Within CCSD(T)//ωB97X-D3(BJ), the gas-phase ion-pair formation e⁻ + MoCl(OMe) → MoCl⁻ + OCH3⁺ (rearranged) + e⁻ (remark: not checked against measurements; a ground state's spin is unsure) is found to have a 0 K thermochemical threshold energy of 9.58 eV.
Within rev-vdW-DF2, an R-type WSe2 homobilayer switching from AbA BcB to AbA CaC stacking by interlayer sliding (out-of-plane pressure of 0.5 GPa, stacking labeled bottom to top, anions in uppercase) (remark: the same calculation in r2SCAN+rVV10 missed its lab check; sensitive to the choice of valence shells) is found to have a Frenkel–Kontorova soliton width for a shear wall of 3.71 nm.